First-principles data

crystal; case; method; remark; overall activation energy (no ZPE) [eV]
outward diffusion of H at the Si-terminated Mo3Si(110) surface; the most weakly bound atom of an adsorbed layer of 10.3 H atoms/nm² (7 per cell), with the others left on the surface, from its most stable site 2.15 to 4.3 Å deep to that up to 2.15 Å deep; BEEF-vdW on rescaled rev-vdW-DF2 geometries; not checked against measurements; 0.34